Computed values

A 2D sheet of ordered In₀.₅Ga₀.₅Se (bilayer, 0° twist, Se atop Se) was studied in LDA, where its bilayer E_bind per unit area equals 0.071 J m-2.